formula & space group & system & functional & remark & result & experimental value \\
\hline
TaNbO$_5$ (tantalum niobium oxide) & P$\bar{1}$ & (001) facet & r2SCAN+rVV10 & - & surface energy 1.2 J/m2 & - \\
pyrochlore La$_2$Hf$_2$O$_7$ & - & - & r2SCAN & without LO-TO splitting & highest zone-center phonon frequency 758 cm-1 & highest zone-centre phonon 755 cm⁻¹ (pyrochlore, powder, highest Raman-active mode, F2g, Raman spectroscopy) \\
intermetallic NiPt$_3$Al$_6$ & P$\bar{3}$m1 & - & r2SCAN & - & density 8.68 g/cm³; energy above competing phases 18 meV/atom; cohesive energy 5.28 eV/atom; states at Fermi level 0.16 per eV per atom & - \\
Be7C2N2 & P-4m2 & - & a learned potential, on a structure that the potential relaxed and DFT didn't & - & volume by a learned potential, on a structure that it relaxed and DFT didn't 6.76 Å³ per atom; formation energy by a learned potential, on a structure that it relaxed and DFT didn't -0.657 eV per atom; energy above rivals by a learned potential, on a structure that it relaxed and DFT didn't 92 meV per atom & - \\
intermetallic Sc$_3$Ni & Cmcm & - & r2SCAN & - & density 3.89 g/cm³; energy above competing phases 15 meV/atom; cohesive energy 4.43 eV/atom; states at Fermi level 0.93 per eV per atom & - \\
ordered K$_{1.5}$Na$_{0.5}$RuO$_4$ & C2/c & (010) facet & r2SCAN & - & surface energy 0.3 J/m2 & - \\
Y$_2$FeB$_6$ (yttrium iron boride) & Pbam & - & r2SCAN & - & net magnetic moment 0.0 μB/atom & - \\
apatite-type Sr$_5$(AsO$_4$)$_3$F & - & carriers: electrons & HSE06 & - & least vertical distance from the electrons' band to the next, near its edge, in HSE06, up to 5 eV 1.64 eV & - \\
WB$_6$O$_{12}$ & R$\bar{3}$ & - & r2SCAN & - & density 3.62 g/cm³; energy above competing phases 51 meV/atom; cohesive energy 6.61 eV/atom & - \\
Hf$_2$GeSb & Cmcm & - & r2SCAN & - & density 11.03 g/cm³; energy above competing phases 99 meV/atom; cohesive energy 5.39 eV/atom; states at Fermi level 0.37 per eV per atom & - \\
Zn$_3$TiGe$_2$O$_9$ & P$\bar{3}$ & - & G₀W₀@r2SCAN & - & calculated band gap by G0W0 4.93 eV & - \\
Li$_7$VAs$_4$ (lithium vanadium arsenide) & C2/c & - & r2SCAN+rVV10 & - & net magnetic moment 0.0 μB/atom & - \\
Sr$_3$TaF$_{11}$ (strontium tantalum fluoride) & Cmcm & - & r2SCAN+rVV10 & - & net magnetic moment 0.0 μB/atom & - \\
PbLa$_2$O$_4$ (lead lanthanum oxide) & Fd$\bar{3}$m & substitutional N on the O site (N$_{\mathrm{O}}$) & r2SCAN, against HSE06's band edges & - & defect's donor level, below the conduction-band bottom 2.91 eV; defect's acceptor level, above the valence-band top 0.90 eV; depth of N's deepest level 0.90 eV & - \\
Hf8Ge3Si5O32 & P-4 & - & r2SCAN & - & shear modulus 113 GPa; Young's modulus 294 GPa & - \\
Hg3Te2Se & Imm2 & - & r2SCAN+rVV10 & - & shear modulus 13 GPa; Young's modulus 36 GPa & - \\
Ga$_{16}$BiAs$_{15}$ (gallium bismuth arsenide) & P3m1 & (10$\bar{1}$0) facet & r2SCAN & - & surface energy 0.6 J/m2 & - \\
Cu11O3 & C2/c & - & r2SCAN & - & bulk modulus 130 GPa & - \\
LaFe$_4$P$_2$ (lanthanum iron phosphide) & P4$_2$/mnm & (201) facet & r2SCAN & - & surface energy 1.4 J/m2 & - \\
Sr$_3$Ru$_5$O$_{15}$(O$_2$) & P$\bar{1}$ & - & r2SCAN & - & volume 14 Å³/atom & - \\
CaC2-type BaO$_2$ & - & - & HISS & - & calculated band gap by HISS 4.57 eV; calculated excess of the least direct gap over the band gap by HISS 0.00 eV & - \\
CsTl$_3$F$_4$ (cesium thallium fluoride) & P4/nmm & - & r2SCAN & - & electronic permittivity by r2SCAN 3.59 & - \\
intermetallic CsMgBi & P6$_3$/mmc & - & HSE06 & - & calculated least direct gap 0.70 eV & - \\
LiCd2Al5Te10 & P1 & - & r2SCAN+rVV10 & - & shear modulus 17 GPa; Young's modulus 43 GPa & - \\
AlIrBr$_6$ (aluminum iridium bromide) & C2 & - & r2SCAN+rVV10 & - & net magnetic moment 0.0 μB/atom & - \\
SnSbSe$_2$S$_2$ & P$\bar{3}$m1 & - & r2SCAN+rVV10 & - & net magnetic moment 0.0 μB/atom & - \\
Cu$_2$O (copper oxide) & C2/m & (100) facet & r2SCAN+U+rVV10 & - & ionization energy 4.9 eV & Cu2O (Pn-3m): ionisation energy 5.15 eV (photoemission threshold) \\
intermetallic Y$_4$CoAu$_3$Pb$_4$ & P$\bar{4}$3m & - & PBEsol & - & net magnetic moment 0.1 μB/atom & - \\
Cs$_3$AsSe$_3$ & P2$_1$3 & - & HSE06+D3 & - & calculated least direct gap 2.94 eV; density 4.29 g/cm³ & - \\
Ti$_{12}$O$_{23}$(O$_2$) & Cm & - & r2SCAN & - & shear modulus 61 GPa; Young's modulus 166 GPa & - \\
Cd$_7$Zn$_2$(OH)Se$_2$S$_6$Cl & P2$_1$/m & (001) facet & r2SCAN+rVV10 & - & semilocal ionisation energy 7.01 eV; semilocal electron affinity 5.37 eV & - \\
MoS$_4$ (molybdenum sulfide) & I4/mcm & - & r2SCAN+rVV10 & - & calculated least direct gap 0.51 eV & - \\